Computed values

At the PBEsol ΔSCF on r²SCAN+rVV10 geometries level, a surface Cu atom (bonded to 9 Cu, and to C of the adsorbate; 0.1 Å above the adsorbate-free surface's top heavy atom; one of 3 alike) beside the adsorbed product of the step SiMe3* → SiMe2* + Me* (earlier: SiMe3(NMe2) dissociates at its bond to NMe2) on adsorbate-free Cu (111) facet (adsorbed at a surface density of 1.14 × 10¹⁴ per cm²) (remark: its lab check passed, but had no case like this; the product may have lower forms) shows a Cu 2p3/2 binding energy (referenced to the Fermi level, calibrated to one measured line) of 932.66 eV and a binding energy offset of the copper 2p3/2 photoemission peak from the substrate's own peak of -0.15 eV. At the r²SCAN on HSE06 geometries level, Cu_Zn-Vac_Zn in B4 zinc oxide (charge 0, spin 3/2, about C1 symmetry, nucleus: O with 1 Cu at 1.90 Å and 3 Zn at 2.01 to 2.02 Å, 1.9 Å from the atom with the most spin, mean of 2 alike) (remark: another electronic state than HSE06's; sensitive to the k-mesh; in a test radical the isotropic part was over 25% off the all-electron value) shows a ¹⁷O isotropic hyperfine coupling constant of -17.9 MHz and an anisotropic part b of the ¹⁷O hyperfine interaction (A∥ = a_iso + 2b) of -10.0 MHz. According to PBEsol on r²SCAN geometries, Ru on Al's site in Al3Sc (space group Pm-3m) (rich limits set by the pure elements or spontaneous vacancies, ignoring other compounds) (remark: not checked against measurements) has a solution energy of Ru under Al-rich conditions, relative to bulk Ru of -0.36 eV and a solution energy of Ru under Sc-rich conditions, relative to bulk Ru of -0.99 eV. According to RPBE-D3//r²SCAN+rVV10, HfCp2Me2 adsorbed on dried amorphous SiO2, with strained, exposed Si and 1.4 free OH per nm² (coverage 0.69 per nm², reacted: split into HfC11H13 (on O) and CH3 (on Si), 1 Hf-C bond opened) (remark: the same calculation in r2SCAN+rVV10 missed its lab check; one small patch, and a learned potential made the glass; the surface is metastable, as it has a lower form; other products may be lower) has an adsorption energy of the reacted state relative to the gas-phase molecule (negative if exothermic) of -4.09 eV. According to PBEsol on HSE06 geometries, interstitial Os in diamond cubic Si (space group Fd-3m) (charge 0, spin 1, about Td symmetry, nucleus: Os with 10 Si at 2.45 to 2.72 Å, part of the defect and with the most spin) (remark: transition-metal guests' couplings missed their lab check; the orbital term is left out, and may be large; the isotropic part lacks core polarization) has a ¹⁸⁹Os anisotropic hyperfine parameter b (A∥ = a + 2b) of 0.00 MHz. According to GGA-PBEsol, randomly placed C atoms on Si sites in NiSi2 (space group Fm-3m) (5.8 per 100 lattice sites, or 9% of the Si sites) (remark: many defects may have changed form on relaxing) has a shortest C–C distance of 2.80 Å, a closest C···Ni contact of 1.86 Å, a closest C···Si contact of 1.83 Å, a shortest Ni–Ni distance of 2.40 Å, a closest Ni···Si contact of 2.15 Å and a shortest Si–Si distance of 2.40 Å. According to r²SCAN+rVV10, the reaction H* + H* → H2(g) (recombinative desorption) at the two atoms of one dimer (Ge-H and Ge-H) on Si(001)-(2×1)-H surface (2.36 nm² simulation cell) has a transition-state interatomic distance of the H–H bond made in the reaction of 1.01 Å, a TS bond length of the shorter of the two Ge–H bonds that are cleaved of 1.75 Å, a TS bond length of the longer of the two Ge–H bonds that are cleaved of 2.00 Å and a minimum possible magnitude of the imaginary frequency at the saddle point of 1096 cm-1. According to ωB97M-V//ωB97X-D3(BJ), gaseous RhMeF2 (name: difluoro(methyl)rhodium) has an energy change of the cation on relaxation from the neutral geometry of -0.20 eV and a ΔE_relax (anion, neutral geometry → anion geometry) of -0.25 eV.